First-principles data

Task: estimate the DFT-PBE result for Mg3 S1 Se2 (space group P3m1, no. 156) (uniaxially strained by -0.5% along [11-20]).
Answer: lattice parameter a 4.166 Å, cell length c 10.23 Å, D<sub>calc</sub> 2.852 g cm⁻³, average nearest-neighbor distance ⟨d<sub>NN</sub>⟩ 2.525 Å, shortest Mg nearest-neighbour distance 2.465 Å and longest Mg bond length in the first coordination shell 2.593 Å

Q: What does PBE+U give for the cesium chromium oxide Cs<sub>6</sub>Cr<sub>2</sub>O<sub>7</sub> (space group P2<sub>1</sub>/c, no. 14)?
A: The net magnetic moment μ is 0.0 μB/atom.

Task: estimate the DFT-PBEsol result for TaIrCoAl intermetallic (space group P4mm, no. 99).
Answer: D<sub>calc</sub> 14.08 g cm⁻³, average nearest-neighbor distance ⟨d<sub>NN</sub>⟩ 2.544 Å, lattice parameter a 2.845 Å, cell length c 6.688 Å and mean distance between the iridium site and the 14 closest atoms 2.821 Å

Task: estimate the DFT (LDA) result for Ge2 S3 Sb2 Se2 (space group P3m1, no. 156) (remark: doubtful: it includes the strain energy of another functional's geometry).
Answer: formation energy from the elements -0.3 eV/atom